Crystal, Symmetry, Case, Method, Remark, Result, experimental value
In2Al3N3P2, "R3m, #160", -, PBEsol, -, formation energy -0.39 eV/atom, -
ZrSn3S7Se, "P3m1, #156", -, HISS, -, calculated band-gap energy 1.64 eV, -
TiVWSi6, "Fmm2, #42", -, PET-MAD-S 1.6 (machine-learned potential), -, atomic volume 13.2 A^3/atom, -
cadmium nitride, "R-3c, #167", -, SevenNet-0 (machine-learned potential), -, stiffness matrix element C44 27.52 GPa; polycrystalline Poisson's ratio ν (Hill average) 0.378; vL (polycrystal) 4.351 km s⁻¹; transverse wave speed cT in a polycrystalline solid 1.929 km s⁻¹; Debye characteristic temperature from elastic data 255.9 K, -
LaZrB4, "P6/mmm, #191", -, r2SCAN, without LO-TO splitting, ω_max(Γ) 729 cm-1, -
BaSrPtGa, R3m, -, HSE06, -, atomic volume 36.9 A^3/atom, -
kotulskite (PdTe), P63/mmc, -, PBEsol+DMFT, -, maximum PM-phase persistent d-shell moment 0.031 Bohr magnetons; highest instantaneous on-site magnetic moment of the d electrons 0.746 Bohr magnetons; effective mass enhancement 1.031, -
CaVPt2Sn, "I-4m2, #119", -, vdW-DF3-opt2, -, calculated band-gap energy 0.00 eV, -
Si2CN4, "Aea2, #41", shear strain of +2.25% between the [001] and [100] directions, MACE-MPA-0 (machine-learned potential), -, strain energy 1.594 meV per atom; shear stress 1.662 GPa, -
Li2BeSi, "F-43m, #216", -, HSE06, -, calculated Eg^dir 1.422 eV, -
Ca2ZrPbO6, "R3, #146", -, r2SCAN, -, stiffness matrix element C44 66.33 GPa; polycrystalline Poisson's ratio ν (Hill average) 0.300; vL (polycrystal) 6.279 km s⁻¹; transverse wave speed cT in a polycrystalline solid 3.356 km s⁻¹; Debye characteristic temperature from elastic data 466.8 K, -
LaCoNiAs2, I-4m2, -3% uniaxial strain along [001], PBEsol, -, average strain perpendicular to the loading direction 1.020 %, -
HfPdAgSn, "F-43m, #216", fixed HfPdAgAl cell, HSE06, without LO-TO splitting, ω_max(Γ) 164 cm-1, -
Ta2TiAlN2, "P4/nmm, #129", -, PBEsol, -, stiffness matrix element C33 182.8 GPa; stiffness matrix element C44 133.4 GPa; polycrystalline Poisson's ratio ν (Hill average) 0.269; vL (polycrystal) 5.727 km s⁻¹; transverse wave speed cT in a polycrystalline solid 3.222 km s⁻¹; Debye characteristic temperature from elastic data 463.1 K, -
Ag2InSnSb2, R3m, -1.5% uniaxial strain along [0001], r2SCAN, -, density of states within about 0.2 eV of the Fermi energy 0.361 states/eV per atom; strain energy 0.583 meV per atom; uniaxial stress (tension positive) -0.521 GPa, -
KAg2SbSe4, "I-42m, #121", "(100) biaxial strain, ε = -1%", optB88-vdW, doubtful: the gap is so narrow that the bands may be crossed or inverted, calculated band-gap energy 0.12 eV, -
Ba2CuO2Cl, "R-3m, #166", -, HSEsol, -, calculated Eg^dir 3.866 eV, -
InAl2PAs2, "Imm2, #44", under 2 GPa, r2SCAN, -, lowest zone-center optical phonon frequency (negative if imaginary) 79.07 cm-1; isotropic average of the lattice thermal conductivity tensor at 300 K 28.98 W m-1 K-1; orientation-averaged phonon thermal conductivity at 300 K for isotopically pure material 29.04 W m-1 K-1, -
ordered In0.25Ga0.5Al0.25Sb, "I-4, #82", -, HSE06, -, electron effective mass 0.05 m_e, -
CaIrCu, "Imma, #74", -, HSE06, -, density of states within about 0.2 eV of the Fermi energy 0.592 states/eV per atom, -
ordered AlP0.5Sb0.5, "P3m1, #156", under 4 GPa, PBEsol+D3, -, atomic volume 22.9 A^3/atom, -
RuCoPbO6, "P312, #149", -, v2-sregTM, -, density of states within about 0.2 eV of the Fermi energy 0.270 states/eV per atom; near-EF spin polarization 64.05 %; largest single-site spin moment (m_max) 0.883 Bohr magnetons, -
zinc(II) sulfide, "P42/mnm, #136", -, HISS+SOC, -, calculated band-gap energy 4.02 eV, ZnS (phase not stated): band gap = 3.6 eV (300 K)
Cd3Hg2Se4Te, Cm, -, HSEsol, -, calculated band-gap energy 0.45 eV, -
ordered Sr0.5Ca1.5Ag3Al, "R3m, #160", -, PBEsol, -, formation energy -0.31 eV/atom, -
ordered Hg0.5Zn0.5PbTe2, "C2/m, #12", -, HSE06, doubtful, calculated band-gap energy 0.33 eV, -
AuNi2Zn, "I-4m2, #119", -, PBEsol+DMFT, -, maximum PM-phase persistent d-shell moment 0.289 Bohr magnetons; highest instantaneous on-site magnetic moment of the d electrons 0.978 Bohr magnetons; effective mass enhancement 1.951, -
WC-type zirconium monotelluride, -, "(10-10) biaxial strain, ε = +1.6%", r2SCAN, -, calculated band-gap energy 0.00 eV, -
Na3Nb2BiO9, "P-3m1, #164", -, MACE-MPA-0 (machine-learned potential), -, atomic volume 13.5 A^3/atom, -
Mo2RhNi, "I4/mmm, #139", -, PET-OMat-S (machine-learned potential), -, formation energy -0.07 eV/atom, -
Co2Al3, I4/mmm, -, HSE06, without LO-TO splitting, ω_max(Γ) 409 cm-1, -
Nb3Ru, "Fm-3m, #225", -, HISS, "doubtful: differences from other cells or methods may come from unequal k-meshes, smearings or other settings; without LO-TO splitting", ω_max(Γ) 245 cm-1, -